Simulation summary

Task: estimate the r2SCAN result for orthorhombic Mn2Pd [Cmmm, No. 65].
Answer: largest local moment 4.09 Bohr magnetons, spontaneous magnetization 0.00 T, absolute value of the spin polarization at EF 0.00 % and energy by which FM order is favored over the best competing order -166 meV per magnetic atom

Q: What does r²SCAN+U give for tetragonal Cu3MgFe8O16 [P-4m2, No. 115]?
A: The largest local moment is 4.01 Bohr magnetons, the spontaneous magnetization is 1.44 T and the energy by which FM order is favored over the best competing order is -46 meV per magnetic atom.
In the lab, Mg0.25Cu0.75Fe2O4 (alloy) shows a saturation magnetisation of 0.177 T.

Q: What does r2SCAN give for Zr6MnSb2 [P-62m]?
A: The largest local moment is 2.96 Bohr magnetons, the spontaneous magnetization is 0.00 T, the absolute value of the spin polarization at EF is 0.00 % and the energy by which FM order is favored over the best competing order is -12 meV per magnetic atom.

Task: estimate the r2SCAN result for Mn3Ni4Ge [P4/mmm] (remark: the magnetic order is undecided).
Answer: largest local moment 3.77 Bohr magnetons, spontaneous magnetization 1.68 T and absolute value of the spin polarization at EF 8 %